Calculated properties

r2SCAN ΔSCF on HSE06 geometries gives an added P atom (bonded to 3 O at 1.59 to 1.64 Å; 4.3 Å into the amorphous SiO2 from the interface) at a Si dangling bond (backed by three O) with P in place of the Si (charge 0; 4.3 Å into the amorphous SiO2 from the interface) in a stack of SiO2/Si0.75Ge0.25(110) system with the in-plane lattice parameter fixed to that of Si (remark: atoms' shifts narrowly missed their lab check; one small model of the interface) a phosphorus 2p3/2 core-electron binding energy (ref. Si0.75Ge0.25 VBM, single-line experimental calibration) of 133.11 eV.
PBEsol on r2SCAN geometries gives Cr substituting for Mo at the (112) coherent twin boundary in cubic molybdenum (Mo) in #229 (remark: not checked against measurements; the guest's magnetic state differs between sites; this method finds another magnetic state) a segregation energy at the lowest-energy site near the fault (negative = bound) of -0.054 eV.
LAK on r2SCAN geometries gives a Ga atom (bonded to 5 O; 2.72 Å from the defect) at interstitial H (charge -1; as H on metal; nearest metals In at 1.8 Å, Ga at 2.2 Å, Ga at 2.5 Å, Ga at 2.7 Å and In at 2.8 Å) in non-crystalline In–Ga–Zn oxide with [In]:[Ga]:[Zn] = 1:4:1 (remark: such values missed their lab check; a learned potential made the glass; usually not the lowest form at this charge; includes a lasting rearrangement of the glass) a ⁷¹Ga quadrupole coupling constant (C_Q) of -8.7 MHz.
LDA on rescaled PBEsol geometries gives the (0 1 -1 10) surface of Co in P63/mmc (unreconstructed, vicinal to (0001)) (remark: not checked against measurements) a surface energy per unit area of 3.0 J/m2.
HSE06-D3(BJ)//r2SCAN+rVV10 with a ωB97M-V cluster correction predicts that the etch step (*O)3Si(NH2) + HF(g) + H2O(g) → (*O)3SiF + H2O(g) + NH3(g) (HF replacing NH2, with H2O as the proton's relay) on α-cristobalite SiO2(101) at 4.9 NH2/nm² (A_cell = 1.63 nm²) (remark: not checked against measurements; the surface is metastable, as it has a lower form) has an E_coads (both molecules before reaction, negative when bound) of -1.21 eV, a reaction energy from separated reactants to separated products of -0.66 eV, an energy of reaction from infinitely separated reactants to surface-bound products prior to desorption of -1.48 eV and an energy required to desorb both gaseous products of 0.82 eV.
r2SCAN molecular dynamics gives one impact of a neutral 25 eV F atom on bare m-HfO2(-111) surface (projectile launched perpendicular to the surface, aimed to miss oxygen 1.2 Å deep by 0.80 Å and hafnium 1.2 Å deep by 1.59 Å, 0 K substrate, depths taken from the highest host atom, negative above it) (remark: one trajectory, not a mean) a depth of the incident particle at 22.1 fs of 0.74 Å, a depth of the incident particle at 29.5 fs of 1.23 Å, a depth of the incident particle at 52 fs of 2.21 Å, a depth of the incident particle at 120.3 fs of 2.92 Å, a depth of the incident particle at 194.5 fs of 2.72 Å and a depth of the incident particle at 276.8 fs of 2.51 Å.
r2SCAN+rVV10 with HSE06 band edges gives Pb incorporated on the Ge sublattice in cristobalite-like germanium diselenide in #122 (remark: such peaks were too low in GaN) a free-to-bound emission peak (radiative hole capture, initial q = -2) of 1.11 eV.
LAK on r2SCAN geometries gives an O atom (bonded to 1 In, 1 Ga and 1 Zn at 1.81 to 2.07 Å) in non-crystalline In–Ga–Zn oxide with [In]:[Ga]:[Zn] = 2:3:1 (defect-free, melt-quenched sample 8) (remark: such values missed their lab check; a learned potential made the glass) a ¹⁷O quadrupole coupling C_Q (eQV_zz/h) of 3.91 MHz.
r2SCAN with semicore states gives the 12 In atoms in a-InZnO (In:Zn = 1:5) (defect-free, melt-quenched sample 5) (remark: such values missed their lab check, which had only other elements; a learned potential made the glass) a mean absolute ¹¹⁵In quadrupolar coupling constant C_Q over all sites of 231 MHz, a ⟨abs(C_Q)⟩ of ¹¹⁵In over the 3 sites with 5 In–O bonds each of 271 MHz and a ⟨abs(C_Q)⟩ of ¹¹⁵In over the 7 sites with 6 In–O bonds each of 202 MHz.
r2SCAN molecular dynamics gives the recoil ejection of Cl from the surface of hydrogen-terminated silicon (110) surface (one H per topmost atom) after uptake of 2.4 HCl per square nanometer (outward normal impulse on the chlorine atom, bound to 1 surface silicon atom and recessed 1.01 Å from the highest atom, recoil energy 9.322 eV, one trajectory in a 1.25 nm² cell at 0 K) a backward pull on the Cl atom 61.87 fs into the trajectory of 1.71 eV/Å, a backward pull on the Cl atom 74.31 fs into the trajectory of 1.58 eV/Å, a backward pull on the Cl atom 89.17 fs into the trajectory of 0.97 eV/Å, a backward pull on the Cl atom 106.77 fs into the trajectory of 0.52 eV/Å and a backward pull on the Cl atom 126.57 fs into the trajectory of 0.20 eV/Å.
binary-encounter-Bethe (BEB) theory on G0W0 levels//ωB97X-D3(BJ) predicts that gaseous Ti(MeCp)Cl3 (name: trichloro(methylcyclopentadienyl)titanium) (remark: not checked against measurements) has a total electron ionization cross section at 70 eV of 28.1 Å², a total electron ionization cross section at 100 eV of 27.2 Å², a total electron ionization cross section at 200 eV of 21.3 Å², a total electron ionization cross section at 500 eV of 12.4 Å² and a total electron ionization cross section at 1000 eV of 7.47 Å².
HISS gives an interfacial As-vacancy–2H complex at the Al2O3/GaAs(001) interface with Ga termination (depth 1.7 Å in GaAs from interface 1, upper cation-terminated GaAs(001)/Al2O3 interface) (remark: one site in one model; the defect moves or rebonds away from this site; includes a wider rearrangement of the stack; a lower state of another sort isn't counted; not checked against measurements) a ΔE_rxn for passivation at EF = (EC + EV)/2 of GaAs (molecular H2 reservoir, negative = exothermic) of -1.41 eV.